DFT results

* C5GePbSi3 in No. 160: DFT (PBEsol) energy of mixing ΔE_mix (reference states: PbSi4C5 and PbGe4C5, both in space group R3m) 3.242 meV/atom